Within DFT-LDA, a sheet of 1T-HfSe2 [P-3m1] (2 layers) is found to have an orientationally averaged effective hole mass (harmonic average) of 0.158 mₑ.

Experimentally, In0.25Ga0.75As (alloy, F-43m) has a band gap of 1.18 eV (film, strained on GaAs, optical measurement). Al at the Ga position (site 1 of 3) in InGa<sub>3</sub>As<sub>4</sub> [Pm, no. 6] (1/12 substitution) was studied in HSE06 hybrid DFT, where its calculated largest gap near E<sub>F</sub> equals 0.899 eV and its calculated occupied-unoccupied gap equals 0.899 eV.

Ni at the Pt position in Ra<sub>2</sub>ScPtO<sub>6</sub> [Fm-3m, no. 225] (1/4 substitution) was studied in r2SCAN meta-GGA (remark: doubtful), where its net spin magnetization integrated over the cell equals 3.998 μ_B and its maximum site-projected spin moment equals 0.400 μ_B.

Sn7Ge6Si3 [P3m1] was studied in r2SCAN meta-GGA, where its average DOS within approximately ±0.4 eV of the Fermi level equals 0.127 states/eV per atom.

A neutral N-on-Sc antisite (next to 3 C) in Sc4Ga2CN [P-3m1] (32-atom cell) was studied in HSE06 hybrid DFT, where its average DOS within approximately ±0.4 eV of the Fermi level equals 0.335 states/eV per atom.

Within PBEsol+D3, the (010) surface of In3Ga2As4Sb [Cm] (8.5 Å film) is found to have a calculated minimum vertical band gap of 0.956 eV.

Within HSE03, the (111) face of Ti<sub>3</sub>In [Pm-3m, no. 221] (film 7.1 angstroms in thickness) is found to have an average DOS within approximately ±0.2 eV of the Fermi level of 1.410 states/eV per atom.

An ultrathin sheet of TaHfS2Se2 [C2/m] (1 layer thick) was studied in HISS, where its average DOS within approximately ±0.2 eV of the Fermi level equals 0.331 states/eV per atom.

The (010) face of WMoGeSi<sub>3</sub> [Cmcm, no. 63] (film 4.0 angstroms in thickness) was studied in r²SCAN+D3(BJ)+SOC, where its average DOS within approximately ±0.2 eV of the Fermi level equals 0.879 states/eV per atom.

A slab model of the (010) surface of MnFe<sub>3</sub>Co (around 8 Å in thickness, indices relative to the ordered structure's axes) was studied in DFT (PBEsol), where its lattice constant a equals 2.406 Å, its unit cell dimension b equals 11.51 Å, its avg. NN distance r<sub>NN</sub> equals 2.378 Å and its thickness between the outermost atoms equals 5.966 Å.

Cd<sub>4</sub>Zn<sub>4</sub>SSe<sub>7</sub> [Pm, no. 6] was studied in evGW0@r²SCAN, where its calculated largest gap near E<sub>F</sub> equals 1.869 eV and its calculated occupied-unoccupied gap equals 1.869 eV.

CoNb<sub>2</sub>Se<sub>6</sub> [C2/m, no. 12] was studied in DFT-LDA, where its average DOS within approximately ±0.4 eV of the Fermi level equals 0.738 states/eV per atom.

La2NiN2 [Fmmm] was studied in PET-OMat-S (machine-learned potential), where its modulus of rigidity (Hill average) equals 51.41 GPa, its Hill Young's modulus E<sub>H</sub> equals 133.2 GPa, its C<sub>11</sub> equals 179.3 GPa, its C<sub>12</sub> equals 71.71 GPa, its C<sub>13</sub> equals 59.25 GPa and its C<sub>33</sub> equals 240.9 GPa.

Within PET-OMAD-S (machine-learned potential), PtPdGe2 [Pmn21] is found to have a bulk modulus B of 147 GPa.

Within HISS+SOC, a two-dimensional structure of ZrTeS<sub>4</sub> [P2/m, no. 10] (1 monolayer) is found to have a calculated minimum vertical band gap of 1.860 eV.

calcium palladium platinum oxide (Ca2PdPtO6) [#149] was studied in DFT (PBEsol), where its modulus of rigidity (Hill average) equals 45.81 GPa, its Hill Young's modulus E<sub>H</sub> equals 120.1 GPa, its maximum phonon frequency at Γ (simulation cell) equals 620.3 cm-1, its ΔH<sub>mix</sub> relative to CaPdO<sub>3</sub> (P6322) and CaPtO<sub>3</sub> (P6322) equals -2.626 meV per atom, its Voigt-Reuss-Hill Poisson ratio ν<sub>VRH</sub> equals 0.310 and its longitudinal sound speed in the polycrystalline material equals 5.320 km/s.